First-principles data

optB88-vdW//rev-vdW-DF2 run on the reaction HCOOH* → COOH* + H* on Ir(211) precovered with 1.6 hfac per nm², 1.82 nm² cell, hfac: hexafluoroacetylacetonate (remark: the same calculation in rev-vdW-DF2 missed its lab check on clean surfaces' barriers; the barrier may be too high, as the path starts above the reactants' lowest state; the path may rise further; only an estimate, as no saddle converged) finished: activation barrier from the adsorbed reactant = 0.53 eV, reverse activation barrier from the separately adsorbed products = 1.29 eV